Computed values

amorphous Si3N4 with 4.3 NH2 and 4.3 NH per nm², reaction N-H* + Mo(NtBu)2(NMe2)2 → N-Mo(NtBu)(NHtBu)(NMe2)2* (Mo(NtBu)2(NMe2)2 = bis(tert-butylimido)bis(dimethylamido)molybdenum), 2.33 nm² cell, gas at 10 Pa by transition-state theory on ωB97M-V//r2SCAN+rVV10 (remark: r2SCAN+rVV10 missed its lab check on sticking probabilities; a lower path may exist; its edge-sharing tetrahedra may be unusually reactive; one patch of a glass that a learned potential made; the slab has a lower form; with estimated vibrations) → log10 of the first-order rate constant for reaction of the adsorbed species, in s⁻¹, at 250 °C -5.8
CH$_3$OH* dissociation into CH$_3$* and OH* on the Al/Ir-terminated IrAl(110) surface by r2SCAN+rVV10//rev-vdW-DF2 (remark: not checked against measurements) → ΔE$_r$ (each adsorbed species calculated separately) -0.67 eV
a single Rh adatom at an A step (with a square microfacet), with Mg in every second site of its edge, of Rh(111) by transition-state theory on PBEsol (remark: the same calculation in r2SCAN+rVV10 missed its lab check on barriers; the adatom is metastable, as it's lower once it enters or rearranges the surface; the added element's arrangement is assumed) → step-edge diffusion hop rate per path along the lower side of the step at 25 °C 0.0047 s⁻¹, step-edge diffusion hop rate per path along the lower side of the step at 100 °C 4.7 s⁻¹, step-edge diffusion hop rate per path along the lower side of the step at 250 °C 12000 s⁻¹, step-edge diffusion hop rate per path along the lower side of the step at 400 °C 970000 s⁻¹
one I dopant at a first-layer Cu lattice site of the Cu(111) slab, relaxed I position: off-site by rev-vdW-DF2 (remark: this method missed its lab check on pure metals) → E$_f$(I_Cu) vs. HI(g) − 0.5 H$_2$(g) and solid Cu -1.21 eV, segregation energy ΔE$_{seg}$ referenced to a like site 4.1 Å beneath the surface (negative values favour this site) -3.62 eV
the gas-phase dissociative electron attachment e⁻ + CrOBr2 → CrOBr + Br⁻ by PBE0-D3(BJ)//ωB97X-D3(BJ) (remark: not checked against measurements) → thermochemical reaction threshold ΔE(0 K) -0.27 eV
gaseous EtPO3H2, name: ethylphosphonic acid by ωB97M-V//ωB97X-D3(BJ) → change in cation energy upon geometry optimization from the neutral structure -0.74 eV
clean Ru(0001) surface, reaction HfCp(OMe)3 → C8H13HfO3* + H* (by C-H scission; HfCp(OMe)3 = (cyclopentadienyl)trimethoxohafnium) at a full inhibitor layer of bis(dimethylamino)dimethylsilane (bound by SiMe2(NMe2)2 → SiC6H17N2* + ½ H2; 1.9 per nm²), 1.57 nm² surface unit cell, gas-phase pressure of 10 Pa by transition-state theory on rev-vdW-DF2//r2SCAN+rVV10 (remark: not checked against measurements; an unconfirmed saddle; assumes that the H is carried off; with estimated vibrations) → log10 of the site-normalized net reaction rate in s⁻¹ at 150 °C, with competing channels neglected -11.0, log10 of the site-normalized net reaction rate in s⁻¹ at 250 °C, with competing channels neglected -10.1, log10 of the site-normalized net reaction rate in s⁻¹ at 350 °C, with competing channels neglected -9.4
diamond (C), substitutional Cu, at the chemical-potential limit giving the lowest formation energy, Δμ(Cu) = 0 eV, Δμ(C) = 0.12 eV (elemental references) by r2SCAN with HSE06 band edges (remark: not converged with the cell's size; an unsure finite-size correction; not checked against measurements) → defect formation energy at the valence band maximum (q = -3) 22.06 eV
Si DB with Si_2O backbonding near the interface of HfO$_2$/SiO$_2$/Si(001), 0.5 Å into the Si from interface 4, the lower (001) face of Si against SiO2, total charge 0, reaction: Si• + H2O → Si-OH + H by HSE06 (remark: one path at one site in one model; the released atom ends up bonded, not free; not checked against measurements) → reverse barrier 1.61 eV
tetragonal WSi$_2$ (I4/mmm, no. 139), C11b, [100](013) shear, all other σ$_{ij}$ = 0 by r2SCAN → strain perpendicular to the slip plane at a shear strain of 19% 3.5 %, strain perpendicular to the slip plane at a shear strain of 21% 4.4 %, strain perpendicular to the slip plane at a shear strain of 24.5% 5.9 %
amorphous oxide with a metal composition of In:Ga:Zn = 1:2:1, O atom (neighbours Ga at 1.88 Å (which has 4 O), Zn at 1.92 Å (4 O), Zn at 1.95 Å (4 O)), defect-free, melt-quenched sample 4, broadened by 1 eV, energy scale aligned to the experimental peak of ZnO by r2SCAN with a full core hole (remark: such values missed their lab check; a learned potential made the glass) → rising-edge energy at 0.25 Mb in the O K-edge absorption spectrum 532.11 eV, spectral centroid E$_c$ of the oxygen K-edge absorption in the range 528 to 548 eV 538.77 eV, location of the 1st of 2 maxima in the O K-edge absorption cross-section 533.7 eV, O K-edge XAS peak position (peak 2 of 2) 539.8 eV
gaseous GeBr2I, name: dibromoiodogermyl radical by ωB97X-D3(BJ) → harmonic normal-mode frequency no. 1 of 6 counted from the lowest 71 cm⁻¹, harmonic normal-mode frequency no. 2 of 6 counted from the lowest 80 cm⁻¹, harmonic normal-mode frequency no. 3 of 6 counted from the lowest 111 cm⁻¹, harmonic normal-mode frequency no. 4 of 6 counted from the lowest 240 cm⁻¹, harmonic normal-mode frequency no. 5 of 6 counted from the lowest 312 cm⁻¹, harmonic normal-mode frequency no. 6 of 6 counted from the lowest 328 cm⁻¹
orthorhombic OsW$_2$B$_2$ (Pnnm, no. 58), r²SCAN meta-GGA geometry, axes labelled b, a, c from longest to shortest by HSE06 → Fermi velocity averaged over the Fermi surface 4.48 ×10⁵ m/s
the gas-phase dissociative electron attachment e⁻ + Ta(O)H2 → TaH2⁻ + O by ωB97M-V//ωB97X-D3(BJ) (remark: not checked against measurements; a ground state's spin is unsure) → thermochemical reaction threshold ΔE(0 K) 7.49 eV
amorphous oxide with a metal composition of In:Ga:Zn = 1:3:2, O atom (bonded to 2 In and 2 Ga; 3.56 Å from the defect) at interstitial H (charge +1; as a hydroxyl; nearest metals Ga at 2.5 Å, Zn at 2.7 Å, In at 2.8 Å, Ga at 3.4 Å and Ga at 3.4 Å) by LAK on r2SCAN geometries (remark: such values missed their lab check; a learned potential made the glass) → ¹⁷O C_Q -2.18 MHz
4H-SiC (P6$_3$mc, no. 186), Fe dopant on a C site, substitutional site 2a, coordination number 4 with Si ligands, mean bond length at the site 1.89 Å by HSE06 (remark: a further charge may be stable; this method missed its lab check) → highest stable charge state 3 e